Computed values

| Crystal | Symmetry | Theory | Result |
|---|---|---|---|
| MoReS₄ | P6̄m2 | r2SCAN meta-GGA | mean density of states in a window of roughly ±0.2 eV centred on E_F 0.394 states/eV per atom; spin polarization near E_F 62.66 %; maximum local spin moment 0.784 Bohr magnetons |
| FeTi₂O₃Se | Cm | DFT (PBEsol) | mean density of states in a window of roughly ±0.2 eV centred on E_F 0.307 states/eV per atom; spin polarization near E_F -88.78 %; maximum local spin moment 2.723 Bohr magnetons |
| NiSe | P4/nmm | r²SCAN+rVV10 | mean density of states in a window of roughly ±0.2 eV centred on E_F 1.284 states/eV per atom; average Fermi velocity 2.938 10⁵ m/s |
| YAl₃ | Fm3̄m | WC | mean density of states in a window of roughly ±0.2 eV centred on E_F 0.588 states/eV per atom |